{"formula": "amorphous SiO2 surface with a free OH density of 1.4 nm⁻²", "case": "one impact of a neutral 5 eV Cl atom, 0 K slab, normal-incidence trajectory whose line lies 0.34 Å from O 0.6 Å under the top and 1.46 Å from Si 1.2 Å under the top", "xc": "r2SCAN molecular dynamics", "remark": "the total energy wasn't well conserved; one trajectory, not a mean; a learned potential made the glass", "greatest recoil energy of any of the slab's O atoms [eV]": 2.31, "greatest recoil energy of any of the slab's Si atoms [eV]": 0.34, "greatest recoil energy of any of the slab's H atoms [eV]": 0.20}